Calculated properties

crystal & space group & system & observed & functional & remark & result \\
\hline
cubic Al1 Mn1 & Pm$\bar{3}$m & +1.5% uniaxial strain along [111] & unstrained Al1 Mn1 (τ, P4/mmm): ordered moment = 1.94 μB (for Mn) & LDA & - & mean density of states in a window of roughly ±0.2 eV centred on E$_{F}$ 1.114 states/eV per atom; average band velocity magnitude at E$_{F}$ 2.639 10⁵ m/s; spin polarization around the Fermi energy -82.22 %; highest spin magnetic moment among all atomic sites 1.732 Bohr magnetons; E$_{strained}$ − E$_{unstrained}$ 2.316 meV/atom; tension-positive uniaxial stress 4.166 GPa \\
hexagonal Ga1 Hf6 Si1 & P$\bar{6}$m2 & - & - & PBEsol & - & mean density of states in a window of roughly ±0.2 eV centred on E$_{F}$ 0.561 states/eV per atom \\
orthorhombic As2 B1 In2 Sb1 & Imm2 & -0.5% uniaxial strain along [100] & - & HSE06 & - & mean density of states in a window of roughly ±0.2 eV centred on E$_{F}$ 0.048 states/eV per atom \\
orthorhombic Ag1 Zn5 & Cmmm & - & - & r2SCAN & - & mean density of states in a window of roughly ±0.2 eV centred on E$_{F}$ 0.276 states/eV per atom \\
monoclinic Hf1 N4 Ru1 Ti1 Zr1 & P2/m & +4.5% biaxial strain in the (001) plane & - & LDA & - & mean density of states in a window of roughly ±0.2 eV centred on E$_{F}$ 0.768 states/eV per atom \\
monoclinic N2 Ti1 V1 & C2/m & - & - & WC & - & mean density of states in a window of roughly ±0.2 eV centred on E$_{F}$ 0.368 states/eV per atom \\
In4Co & Ibam & on the lattice of Mg4Co & - & HSE12 & doubtful & mean density of states in a window of roughly ±0.2 eV centred on E$_{F}$ 0.298 states/eV per atom; spin polarization around the Fermi energy -3.95 %; highest spin magnetic moment among all atomic sites 1.720 Bohr magnetons \\
tetragonal Cu1 Ge1 Zr1 & P4/nmm & - & - & N12 & - & mean density of states in a window of roughly ±0.2 eV centred on E$_{F}$ 0.391 states/eV per atom \\
hexagonal close-packed Ni & - & - & Ni (Fm-3m): Young's modulus = 207 GPa; Ni (fcc, Fm-3m): shear modulus = 78 GPa, ordered moment = 0.6 μB (for Ni, 0 K, neutron diffraction) & PBEsol & - & mean density of states in a window of roughly ±0.2 eV centred on E$_{F}$ 2.007 states/eV per atom; average band velocity magnitude at E$_{F}$ 1.949 10⁵ m/s; spin polarization around the Fermi energy -83.11 %; Hill shear modulus 88.83 GPa; VRH Young's modulus 235.7 GPa; highest spin magnetic moment among all atomic sites 0.599 Bohr magnetons \\
tetragonal Al5 Ir3 Pt2 & P4/mmm & - & - & HSE06 & - & mean density of states in a window of roughly ±0.2 eV centred on E$_{F}$ 0.173 states/eV per atom \\
tetragonal As1 Cu5 Mn1 & P4/mmm & - & - & SCAN+rVV10 & - & mean density of states in a window of roughly ±0.2 eV centred on E$_{F}$ 0.428 states/eV per atom; spin polarization around the Fermi energy -14.70 %; highest spin magnetic moment among all atomic sites 4.094 Bohr magnetons \\
Mn2AlGa & P4/mmm & - & - & HISS & - & mean density of states in a window of roughly ±0.2 eV centred on E$_{F}$ 0.288 states/eV per atom; spin polarization around the Fermi energy -9.09 %; highest spin magnetic moment among all atomic sites 4.345 Bohr magnetons \\
La2Ni4CuSi3 & P-4m2 & - & - & LAK & - & mean density of states in a window of roughly ±0.2 eV centred on E$_{F}$ 0.644 states/eV per atom \\
tetragonal Mo1 S2 & P4$_{2}$/mnm & - & - & HSE06 & - & mean density of states in a window of roughly ±0.2 eV centred on E$_{F}$ 0.413 states/eV per atom \\
tetragonal Cu1 In3 Nd1 & I4mm & - & - & HSE06 & - & mean density of states in a window of roughly ±0.2 eV centred on E$_{F}$ 0.229 states/eV per atom; spin polarization around the Fermi energy 0.41 %; highest spin magnetic moment among all atomic sites 3.093 Bohr magnetons \\
cubic Fe1 Nb1 O6 Sr2 & Fm$\bar{3}$m & - & - & WC & - & mean density of states in a window of roughly ±0.2 eV centred on E$_{F}$ 0.566 states/eV per atom; spin polarization around the Fermi energy -58.68 %; highest spin magnetic moment among all atomic sites 1.317 Bohr magnetons \\
tetragonal Al1 Pd6 Ta1 & P4/mmm & +2% uniaxial strain along [001] & - & HSE06 & - & mean density of states in a window of roughly ±0.2 eV centred on E$_{F}$ 0.104 states/eV per atom \\
monoclinic Ga3 Ni2 Y2 & C2/m & - & - & vdW-DF-C09 & - & mean density of states in a window of roughly ±0.2 eV centred on E$_{F}$ 0.714 states/eV per atom \\
V2InN & P63/mmc & on the lattice of Ti2InN & - & LDA & - & mean density of states in a window of roughly ±0.2 eV centred on E$_{F}$ 0.941 states/eV per atom \\
trigonal Al4 Pb1 & P$\bar{3}$m1 & - & - & r2SCAN & - & mean density of states in a window of roughly ±0.2 eV centred on E$_{F}$ 0.429 states/eV per atom \\
orthorhombic Au1 Cu4 Ir1 & Pmmm & - & - & vdW-DF3-opt1 & - & mean density of states in a window of roughly ±0.2 eV centred on E$_{F}$ 0.718 states/eV per atom \\
tetragonal Al5 Cu4 Pt1 & P4/mmm & - & - & HSE06 & - & mean density of states in a window of roughly ±0.2 eV centred on E$_{F}$ 0.184 states/eV per atom \\
BaCo3Ni2 & P6/mmm & on the lattice of BaRh3Ni2 & - & r2SCAN & - & mean density of states in a window of roughly ±0.2 eV centred on E$_{F}$ 0.937 states/eV per atom; spin polarization around the Fermi energy -73.69 %; highest spin magnetic moment among all atomic sites 1.993 Bohr magnetons \\
orthorhombic Ge1 Pb3 & Pmmn & - & - & TPSS & - & mean density of states in a window of roughly ±0.2 eV centred on E$_{F}$ 0.254 states/eV per atom \\
tetragonal Ge1 Pt3 & I4/mcm & at 3 GPa & - & revTPSS & doubtful: the average over energy may be far from the value at the Fermi level itself, and can even change the other way & mean density of states in a window of roughly ±0.2 eV centred on E$_{F}$ 0.254 states/eV per atom \\
rhombohedral Au5 Ge1 & R32 & - & - & optB88-vdW & - & mean density of states in a window of roughly ±0.2 eV centred on E$_{F}$ 0.304 states/eV per atom \\
Ni3Pd2Al & C2/m & - & - & r2SCAN & - & mean density of states in a window of roughly ±0.2 eV centred on E$_{F}$ 1.053 states/eV per atom \\
rhombohedral As3 Cd2 Hg2 K1 & R$\bar{3}$m & - & - & rSCAN & - & mean density of states in a window of roughly ±0.2 eV centred on E$_{F}$ 0.041 states/eV per atom \\
tetragonal K1 O6 Ru2 Sc1 & P4/mmm & at 12 GPa & - & AM05 & - & mean density of states in a window of roughly ±0.2 eV centred on E$_{F}$ 0.582 states/eV per atom \\
monoclinic Bi1 Ge1 Sc1 Se2 Y3 & Pm & - & - & PBEsol & - & mean density of states in a window of roughly ±0.2 eV centred on E$_{F}$ 0.284 states/eV per atom \\
Ba2CuO2F2 & I4/mmm & at 2 GPa & - & PBEsol & - & mean density of states in a window of roughly ±0.2 eV centred on E$_{F}$ 0.104 states/eV per atom \\
orthorhombic Cd3 Mn1 Pt4 & Pmmm & on the lattice of MnPt4Zn3 & - & PBEsol & - & mean density of states in a window of roughly ±0.2 eV centred on E$_{F}$ 0.260 states/eV per atom; spin polarization around the Fermi energy -7.96 %; highest spin magnetic moment among all atomic sites 3.746 Bohr magnetons \\